DFT results

Formula; Case; Theory; Remark; Mean bond distance around Ba [Å]; d_min of Ba bonds [Å]; CN_eff(Ba); Maximum deviation of barium from its ideal crystallographic position [Å]; Mean bond distance around Ti [Å]; d_min of Ti bonds [Å]
perovskite compound BaTiO₃; (001) film at +1% biaxial strain, space group Amm2; r2SCAN+rVV10; not checked against measurements; 2.834; 2.762; 11.9; 0.11; 1.949; 1.857